Simulation summary

- As$_{5}$PY$_{6}$ in C2/m, no. 12: DFT-r2SCAN DOS at E$_{F}$ 0.076 per eV per atom
- CaMnNiAs2 in I-4m2: DFT-r2SCAN DOS at E$_{F}$ 0.53 per eV per atom
- Ag$_{6}$FSe$_{2}$ in C2/m, no. 12: DFT-r2SCAN DOS at E$_{F}$ 0.15 per eV per atom
- Ti$_{4}$MnPt$_{5}$ intermetallic in Pmmm, no. 47: DFT-r2SCAN DOS at E$_{F}$ 0.59 per eV per atom
- C$_{4}$O$_{3}$Ti$_{8}$ in C2/m, no. 12: DFT-r2SCAN DOS at E$_{F}$ 0.42 per eV per atom
- La6Zn5Al in Cmmm: DFT-r2SCAN DOS at E$_{F}$ 1.00 per eV per atom
- LaGe3 in Cmcm: DFT-r2SCAN DOS at E$_{F}$ 0.33 per eV per atom
- TiPdP in P-62m: DFT-r2SCAN DOS at E$_{F}$ 0.47 per eV per atom
- yttrium neptunium plutonium nitride Y$_{3}$NpPu$_{2}$N$_{6}$ in C2/m, no. 12: DFT-r2SCAN DOS at E$_{F}$ 0.20 per eV per atom
- hexagonal Laves phase V$_{2}$Zr: DFT-r2SCAN DOS at E$_{F}$ 1.14 per eV per atom
- RhGa$_{3}$ intermetallic in P4$_{2}$/mnm, no. 136: DFT-r2SCAN DOS at E$_{F}$ 0.16 per eV per atom
- Zr2PdGa3 in Cm: DFT-r2SCAN DOS at E$_{F}$ 0.43 per eV per atom
- YNi5Sb3 in Cmcm: DFT-r2SCAN DOS at E$_{F}$ 0.57 per eV per atom
- nisbite (NiSb$_{2}$): DFT-r2SCAN DOS at E$_{F}$ 0.42 per eV per atom
- YbNiIn$_{4}$ intermetallic in Cmcm, no. 63: DFT-r2SCAN DOS at E$_{F}$ 0.46 per eV per atom
- Sc6C2Se3S in C2/m: DFT-r2SCAN DOS at E$_{F}$ 0.34 per eV per atom
- SrPtGe2 in Cmcm: DFT-r2SCAN DOS at E$_{F}$ 0.42 per eV per atom
- CaSc3Zn4 in P4/mmm: DFT-r2SCAN DOS at E$_{F}$ 0.65 per eV per atom
- yttrium ruthenium germanide Y$_{2}$RuGe in P2$_{1}$/m, no. 11: DFT-r2SCAN DOS at E$_{F}$ 0.46 per eV per atom
- YSc$_{2}$MgPt$_{4}$ intermetallic in R$\bar{3}$m, no. 166: DFT-r2SCAN DOS at E$_{F}$ 0.56 per eV per atom
- Ba$_{8}$Pt$_{2}$Au$_{3}$ intermetallic in C2/m, no. 12: DFT-r2SCAN DOS at E$_{F}$ 0.72 per eV per atom
- As$_{3}$MgNi$_{6}$P in P$\bar{6}$m2, no. 187: DFT-r2SCAN DOS at E$_{F}$ 0.52 per eV per atom
- Y$_{2}$Pt$_{2}$Ga intermetallic in C2/c, no. 15: DFT-r2SCAN DOS at E$_{F}$ 0.57 per eV per atom
- Ba2Au5Ga3 in Ibam: DFT-r2SCAN DOS at E$_{F}$ 0.50 per eV per atom